First-principles data

harmonic transition-state theory on rev-vdW-DF2 gives the reaction IrO(cod)* → IrO* + cod* on Ir(100) (cod: 1,5-cyclooctadiene) (remark: this method missed its lab check on barriers; further bonds break past the saddle) a log₁₀ of the forward rate constant k_f (s⁻¹) at 200 °C of -11.5, a log₁₀ of the forward rate constant k_f (s⁻¹) at 300 °C of -7.0, a log₁₀ of the forward rate constant k_f (s⁻¹) at 400 °C of -3.8 and a 300 °C reverse rate constant per site at unit coverages, log10(k/s⁻¹) of -15.1.
harmonic transition-state theory on optB88-vdW//rev-vdW-DF2 predicts that the reaction CF* → C* + F* on Ru(0001) precovered with 3.9 O per nm² (1.02 nm² cell) (remark: the same calculation in rev-vdW-DF2 missed its lab check on clean surfaces' barriers) has a log₁₀ of the forward rate constant k_f (s⁻¹) at 200 °C of 1.2, a log₁₀ of the forward rate constant k_f (s⁻¹) at 300 °C of 3.3, a log₁₀ of the forward rate constant k_f (s⁻¹) at 400 °C of 4.7 and a 300 °C reverse rate constant per site at unit coverages, log10(k/s⁻¹) of 1.6.
harmonic transition-state theory on RPBE//rev-vdW-DF2 gives the dissociation of adsorbed RhCl(PF₃)₂ into adsorbed Rh(PF₃)₂ and Cl on Al-precovered Rh(211) (5.6 Al atoms per nm²) (1.78 nm² surface supercell) (remark: an adsorbed state may be short-lived; it may split as it lands; may be too fast, as any rise to the separated fragments isn't counted) a log₁₀ of the forward rate constant k_f (s⁻¹) at 200 °C of 12.1, a log₁₀ of the forward rate constant k_f (s⁻¹) at 300 °C of 12.2 and a log₁₀ of the forward rate constant k_f (s⁻¹) at 400 °C of 12.2.